1. GaNb3B4 in R-3m: r²SCAN enthalpy of formation -0.7 eV atom⁻¹